Ga4AlN2As3 (R3m), (11-20) surface, 5.5 Å film by PBEsol → surface energy per unit area 0.49 J m⁻²
orthorhombic RbAuSe (Cmcm, orthorhombic), (1 0 0) surface, 10.1 Å film by r2SCAN → surface energy per unit area 0.19 J m⁻²
CoNiB (Fdd2), (010) surface, 6.9 Å film by LDA (remark: doubtful: it includes the strain energy of another functional's geometry) → surface energy per unit area 2.80 J m⁻²
tetragonal NbPd3Zn2 (P4/mmm, tetragonal), (1 1 0) surface, 8.0 Å film by PBEsol → surface energy per unit area 1.95 J m⁻²
rhombohedral La4AgZn2Al (R-3m, rhombohedral), (10-10) surface, 4.6 Å film by HSE06 (remark: doubtful: it includes the strain energy of another functional's geometry) → surface energy per unit area 0.92 J m⁻²
L10 VPt, (1 1 0) surface, 9.4 Å film by BEEF-vdW → surface energy per unit area 2.56 J m⁻²
Zr2TiGeO8 (Imm2), (100) surface, 9.9 Å film by LDA (remark: doubtful: it includes the strain energy of another functional's geometry) → surface energy per unit area 1.24 J m⁻²
tetragonal CaHfIr (P4/nmm, tetragonal), (1 0 0) surface, 9.0 Å film by HSE06 (remark: doubtful: it includes the strain energy of another functional's geometry) → surface energy per unit area 1.22 J m⁻²
tetragonal Pd2CuAl (I4/mmm, tetragonal), (1 0 0) surface, 10.0 Å film by vdW-DF2 (remark: doubtful: it includes the strain energy of another functional's geometry) → surface energy per unit area 1.12 J m⁻²
orthorhombic Ir2Pt (Cmcm, orthorhombic), (0 1 0) surface, 11.6 Å film by LDA (remark: doubtful: it includes the strain energy of another functional's geometry) → surface energy per unit area 2.70 J m⁻²
monoclinic ordered Mg0.5Cd0.5Se (Cm, monoclinic), (0 1 0) surface, 10.6 Å film by r2SCAN+rVV10 → surface energy per unit area 0.56 J m⁻²
monoclinic Pt2ZnSi2 (C2/m, monoclinic), (1 1 0) surface, 16.5 Å film by LDA (remark: doubtful: it includes the strain energy of another functional's geometry) → surface energy per unit area 1.58 J m⁻²